First-principles data

* GeSiN2O in #8, (010) slab, 9.0 Å thick: DFT (PBE) ⟨dNN⟩ 1.709 Å, slab thickness between the outermost nuclei 8.687 Å, separation of the closest pair of atoms 1.636 Å
* GaAl3N4 in Cm: DFT (PBEsol) volume per atom 10.7 Å³ per atom
* HfZrTi2O8 in Pm, neutral Ti vacancy (site 1 of 2), 24-atom cell: DFT (PBEsol) (remark: doubtful) maximum local spin moment 0.804 μ_B
* GaTeCl in #58, isolated sheet, 2 monolayers: PBE+D3 electron affinity 4.24 eV